adsorbed HN(CH3)2 on the Al/Cu-terminated (001) facet of the η2 phase of CuAl (lattice parameters a > c > b) by rev-vdW-DF2 => d_min(N–Al), adsorbate N to surface Al 2.08 angstrom, intra-adsorbate C–N bond length 1.48 angstrom
single V atom on freestanding monolayer 1H-WSe2 with one W and three adjacent Se atoms removed from the upper face, as adsorbed, incident from above by r2SCAN+rVV10 (remark: this method missed its lab check) => z − z_mid, with z_mid the mid-plane of the sheet -0.15 angstrom
one C atom on free-standing graphene with a single C vacancy whose 3 rim atoms are replaced by N by RPBE-D3(0) on r2SCAN+rVV10 geometries (remark: barely checked against measurements) => E(host) + E(free atom) − E(host + atom) at the lowest-energy site 7.13 eV, relative stability vs an adatom on the pristine sheet at the deepest site (negative = more stable) -6.00 eV
monolayer HfS2 on a polar monolayer of CuBiP2S6, √3×√3 on 1×1 cells, rotated by 30°, the polar layer strained to fit, the polar layer's dipole away from HfS2, which lies on its side without the Cu by optB86b-vdW (remark: not checked against measurements) => VBM energy difference ΔE_VBM (HfS2 minus polar layer) -0.130 eV, vacuum-aligned VBM of HfS2 (vacuum taken below the polar layer) -6.157 eV, CB offset of HfS2 measured from the polar layer's CB edge -1.015 eV, vacuum-aligned CBM of HfS2 (vacuum reference below the polar layer) -4.963 eV
Be-doped InAlP2 (P-4m2, 3.12% of Al sites substituted, 3.4×10²⁰ cm⁻³), neutral dopants arranged periodically in an ordered alloy, cell fixed to the undoped r2SCAN cell by r2SCAN meta-GGA (remark: not checked against measurements) => (E_VBM − EF)_SOC − (E_VBM − EF)_noSOC for the rigid-band pristine host with the same number of holes 0.024 eV
pristine Ta(110), ordered monolayer of the phosphonic acid C10H6F17O3P (R-PO(OH)2 → RPO3* + H2, R = 1H,1H,2H,2H-perfluorodecyl) by rev-vdW-DF2 (remark: not checked against measurements; a small difference, which magnifies errors) => incremental reaction energy per added molecule (2.61 → 3.26 nm⁻², negative if exothermic) -5.9 eV, incremental reaction energy per added molecule (3.26 → 3.72 nm⁻², negative if exothermic) -3.6 eV
amorphous Ga-Zn-O with Ga:Zn = 1:1, Ga atom (bonded to 4 O; 1.79 Å from the defect) at an O vacancy (charge +2; the missing O was bonded to 2 Ga and 1 Zn; nearest metals Ga at 1.8 Å, Zn at 2.5 Å, Ga at 2.6 Å, Ga at 2.7 Å and Ga at 3.4 Å) by r2SCAN meta-GGA (remark: not checked against measurements; a learned potential made the glass; includes a lasting rearrangement of the glass; without the cell's charged background, about 0.2 eV higher per unit of positive charge; with the core hole its sign may differ) => initial-state Ga 1s binding energy relative to the average for gallium in the defect-free film 0.49 eV, ΔEB(Ga 1s, initial state) with respect to the same site in the defect-free cell 0.46 eV
Ru2Al3 (space group I4/mmm), dissolved Ir, rich limits set by the pure elements or spontaneous vacancies, ignoring other compounds by PBEsol on r2SCAN geometries (remark: the same calculation in r2SCAN missed its lab check; this route is in doubt) => Ru-rich equilibrium activation enthalpy of diffusion via V_Al, with its most stable site as the zero of energy 4.15 eV, Q (V_Al mechanism, equilibrium, Al-rich, from the most stable site) 8.07 eV
H-terminated 4H-SiC(0001) (one H per top Si) with 12.2 H per nm² replaced by Br, 0.98 nm^2 surface supercell by r2SCAN+rVV10 (remark: a rebuilt layer, which a real surface needn't reach; on the hexagonally stacked one of this polytype's two terraces) => mean Bader charge of added Br bonded to 1 Si -0.70 e, mean Br-Si bond distance for added Br coordinated to 1 Si 2.175 angstrom
Si–O bond cleavage in Si(OSiH3)F2-OSiH3 (a cluster model of SiO2) by OH⁻ in aqueous solution, 1 extra explicit H2O, 1 M etchant, associative mechanism by ωB97M-V/SMD//B3LYP-D4 (remark: this method missed its lab check; in ωB97M-V/SMD it lies below a neighboring minimum, so is no barrier from that side; with so few waters the separated reactants lie too high, so the etchant seems too reactive) => Gibbs free energy of the first transition state (Si-O bond formation and H transfer) relative to the separated reactants at 25 °C 20.4 kJ mol⁻¹
alpha-cristobalite SiO2 (101) surface carrying 4.9 × 10¹⁴ single silanols/cm², band of the antisymmetric Si-O stretch of O bonded to Mg and two Si (mixed with the bend of OH bonded to Si; 2 modes per cell) at the reacting site before the step Mg-O-H* + Hf(NMe2)4 → Mg-O-Hf(NMe2)3* + HNMe2 (earlier: MgCp2 binds at O-H and loses Cp as CpH, then H2O replaces the grafted group's Cp with OH, releasing CpH), supercell cross-section 1.6 nm² by r2SCAN+rVV10 (remark: other bonds also changed, which the equation doesn't show) => d_avg of the bonds involved in the stretching mode 1.658 angstrom, Cartesian force constant of the bonded pair projected onto the bond axis 19.6 eV/Å², weight of the assigned motion in the band 37 %
amorphous In-Ga-Zn oxide (In:Ga:Zn = 10:1:1), Ga atom (bonded to 4 O at 1.82 to 1.90 Å), defect-free, quenched sample 5 by HSE06 on r2SCAN geometries (remark: such values missed their lab check; a learned potential made the glass) => ⁷¹Ga quadrupole coupling C_Q (eQV_zz/h) 19.7 MHz
amorphous Ga-Zn-O with Ga:Zn = 1:5, O atom (bonded to 1 Ga and 3 Zn; to 1 Ga and 2 Zn without the defect; 3.00 Å from the defect) at an O vacancy holding one H (charge +1; as H on metal; the missing O was bonded to 4 Zn; nearest metals Zn at 1.8 Å, Zn at 1.9 Å, Zn at 2.6 Å, Zn at 2.7 Å and Zn at 3.1 Å) by r2SCAN meta-GGA (remark: not checked against measurements; a learned potential made the glass; without the cell's charged background, about 0.2 eV higher per unit of positive charge; with the core hole its sign may differ) => initial-state O 1s binding energy relative to the average for oxygen in the defect-free film 0.31 eV, ΔEB(O 1s, initial state) with respect to the same site in the defect-free cell 0.51 eV
rutile-structured TiO2 with Sb-for-Ti and N-for-O substitutions (1 and 1, respectively, per 16-f.u. supercell), lowest-energy arrangement found, fully relaxed cell, space group Fmm2, axes of the ideal rutile cell with a ≤ b by PBEsol on r2SCAN+rVV10 geometries (remark: this method missed its lab check) => clamped-ion permittivity ε∞,a 7.16, ε^∞_bb 7.16, clamped-ion dielectric constant in the c direction 8.67
amorphous oxide with a metal composition of In:Ga:Zn = 2:1:3, Ga atom (bonded to 4 O at 1.81 to 1.90 Å), defect-free, melt-quenched sample 5 by r2SCAN meta-GGA (remark: such values missed their lab check; a learned potential made the glass) => ⁷¹Ga quadrupole coupling C_Q (eQV_zz/h) 19.1 MHz, asymmetry parameter η of the electric field gradient tensor 0.64
amorphous In-Ga-Zn oxide (In:Ga:Zn = 2:1:1), O atom (neighbours Ga at 1.98 Å (which has 3 O), In at 2.17 Å (5 O), Zn at 2.17 Å (3 O), In at 2.21 Å (6 O); 2.8 Å from the defect) at an O vacancy with one H 3.4 Å away (charge 0; as H on metal; the missing O was bonded to 3 In and 1 Zn; the metals nearest to the vacant site are Ga at 1.7 Å, In at 1.8 Å, In at 2.3 Å, Zn at 2.9 Å and In at 3.6 Å) by LAK on r2SCAN geometries (remark: a learned potential made the glass; this form is never the stable one in HSE06) => s-channel spin population in the atom's projector augmented-wave sphere 0.009 electrons, l = 1 projected spin population in the atom's PAW augmentation sphere 0.062 electrons
hydroxylated ZnO(0001) (wurtzite) with 5.6 μ-OH per nm², reaction O-H* + O-ZnCl* → (O)2Zn* + HCl (later ligand exchange; following O-H* + ZnCl2 → O-ZnCl* + HCl; the grafted Zn is bonded to one O and one OH of the surface), slab area 1.08 nm² per cell by r2SCAN+rVV10 (remark: the polar slab has an unscreened field; the saddle may be that of another motion) => μz(TS) − μz(initial surface) per cell with z pointing out of the surface 0.01 e Å
amorphous Ga-Zn-O with Ga:Zn = 2:1, Ga atom (with a share of the trapped electrons; neighbours O at 1.88, 1.89, 2.17 and 2.28 Å; nearest metal Zn at 2.30 Å; 2.79 Å from the defect) at an O vacancy holding one H (charge -1; as H on metal; the missing O was bonded to 3 Ga; nearest metals Ga at 1.5 Å, Ga at 2.0 Å, Zn at 2.7 Å, Ga at 2.8 Å and Zn at 3.4 Å) by r2SCAN meta-GGA (remark: such values missed their lab check; a learned potential made the glass; metals trap two of the electrons; the sign means little, as η is near 1) => ⁷¹Ga quadrupole coupling C_Q (eQV_zz/h) 34.8 MHz, asymmetry parameter η of the electric field gradient tensor 0.93
amorphous oxide with a metal composition of In:Ga:Zn = 4:1:1, O atom (bonded to 3 In at 2.06 to 2.20 Å), defect-free, melt-quenched sample 5 by r2SCAN meta-GGA (remark: such values missed their lab check; a learned potential made the glass) => ¹⁷O NMR quadrupolar coupling parameter C_Q 5.01 MHz, asymmetry parameter η of the electric field gradient tensor 0.57
cluster of 4 Mo atoms on the bare monoclinic WO3(001) surface, adsorbed without reacting with the surface by r2SCAN+rVV10 (remark: this method missed its lab check; an atom lies within the surface; may include a change of the surface itself; the two forms lie at unlike depths, so it's no preference of shape) => relative energy of the upright or heaped isomer with respect to the flat-lying isomer 0.35 eV
zinc blende SiGe, W_Si, ordered alloy, charge 0, total spin 1, pseudo-Td by PBEsol on HSE06 geometries => sum of Ge atomic spin populations 0.21 electrons, sum of Si atomic spin populations 0.27 electrons, sum of W atomic spin populations 1.52 electrons
Al2SbAs (space group #115), Pb_Al, atomically ordered alloy by G₀W₀@r2SCAN + r2SCAN+rVV10 relaxation energies (remark: spin-orbit coupling matters here, and is left out; not converged with the cell's size; not checked against measurements) => transition level ε(0/+) measured from the VBM 1.12 eV
hexagonal lanthanum oxide, Co_La, charge 0, spin 2, about Cs symmetry, nucleus: O with 1 Co at 1.95 Å and 3 La at 2.48 to 2.53 Å, 1.95 Å from the atom with the most spin by HSE06 hybrid DFT => ¹⁷O A-tensor eigenvalue of smallest magnitude -4.90 MHz, ¹⁷O HFC principal value Aii (second largest in magnitude) -11.5 MHz, ¹⁷O HFC principal value Aii (greatest in magnitude) -17.1 MHz, core spin-polarisation contribution to A_iso(¹⁷O) 4.98 MHz
β-Ga2O3 (space group C2/m), Fe on Ga's site, octahedral Ga site, charge +1, 2 unpaired electrons, no free-carrier scattering, 1e20 defects/cm³ by r2SCAN + T-matrix and Boltzmann transport (remark: this method missed its lab check on dopants that give free carriers; the defect's scattering is probably a little low; leaves out scattering by the defect's spin or reorientation; the change in the bonds probably reaches beyond the atoms calculated) => average inverse relaxation time for phonon-defect scattering at 1.5 THz 0.45 ns⁻¹, average inverse relaxation time for phonon-defect scattering at 2 THz 2.0 ns⁻¹, average inverse relaxation time for phonon-defect scattering at 3 THz 7.3 ns⁻¹, average inverse relaxation time for phonon-defect scattering at 4 THz 30 ns⁻¹, average inverse relaxation time for phonon-defect scattering at 6 THz 43 ns⁻¹